Mo(110) (clean surface), TaCl5 adsorbed on a full inhibitor layer of aniline (bound by aniline → C6H6N* + ½ H2; 2.6 per nm²), less one molecule per cell,, A = 1.54 nm² per cell by transition-state theory on rev-vdW-DF2//r²SCAN+rVV10 (remark: not checked against measurements; with estimated vibrations) => Arrhenius desorption activation energy of the intact molecule at 400 °C 3.32 eV, log10 of the first-order rate constant for molecular desorption in s⁻¹ at 250 °C -14.4, log10 of the first-order rate constant for molecular desorption in s⁻¹ at 400 °C -7.2, log10 of the first-order rate constant for molecular desorption in s⁻¹ at 550 °C -2.7
Si(CH3)2(OH)* → Si(CH3)(OH)* + CH3* on W(110) by harmonic transition-state theory on rev-vdW-DF2 (remark: this method missed its lab check on barriers) => log10 of the rate constant of the forward reaction in s⁻¹ at 200 °C 7.2, log10 of the rate constant of the forward reaction in s⁻¹ at 300 °C 8.2, log10 of the rate constant of the forward reaction in s⁻¹ at 400 °C 8.9, log10(k_rev/s⁻¹) at 300 °C, per site at unit coverages 4.1
wurtzite MgO with 2 Be for Mg in 16 formula units, lowest arrangement found, stress-free, space group Pm by r²SCAN+rVV10 (remark: not checked against measurements; the wurtzite cell's phonons weren't tested) => mean bond distance around Mg 2.019 Å, ECoN(Mg) 4.8, mean bond distance around Be 1.710 Å, ECoN(Be) 3.7
Cu(111) (clean surface), bis(ethylcyclopentadienyl)ruthenium adsorbed on a full inhibitor layer of butylphosphonic acid (bound by BuPO3H2 → PC4H10O3* + ½ H2; 5.4 per nm²), 10 Pa gas pressure, 1.48 nm² cell by transition-state theory on r²SCAN+rVV10 (remark: not checked against measurements; with estimated vibrations) => log10 of the fractional coverage of physisorbed or chemisorbed intact molecules in equilibrium with the gas at 250 °C, not counting reactions -9.4
gas-phase reaction GeMeF3 → GeF3 + Me by a collision-limit estimate on r²SCAN-D4//PBE0-D3(BJ) (remark: not checked against measurements) => upper-limit estimate of log10(k∞ / s⁻¹) at T = 200 °C -18.4, upper-limit estimate of log10(k∞ / s⁻¹) at T = 300 °C -12.0, upper-limit estimate of log10(k∞ / s⁻¹) at T = 400 °C -7.5
alpha-Al2O3 (space group R-3c), interstitial Rh, net spin 1 μB at charge +2 and 2 μB at charge +1 by HSE06 hybrid DFT (remark: the carrier changes its orbital on the way; from an extrapolated curve; such barriers missed their lab check, and real ones can be far lower) => classical barrier to electron trapping by the defect in charge state +2, from configuration-coordinate curves 0.88 eV, hole capture barrier Eb (classical, CCD, initial charge state q = +1) 0.90 eV
amorphous In-Zn oxide (In:Zn = 1:2), O atom (bonded to 2 In and 2 Zn at 2.01 to 2.26 Å), defect-free, quenched sample 2 by r²SCAN with semicore states (remark: such values missed their lab check; a learned potential made the glass) => NQCC C_Q for ¹⁷O 2.20 MHz
gaseous MoO2Cl2(OMe2), name: dichloro(dimethyl ether)dioxomolybdenum by ωB97M-V without VV10//ωB97X-D3(BJ) (remark: not checked against measurements) => α_iso (static, electronic) 15.4 Å3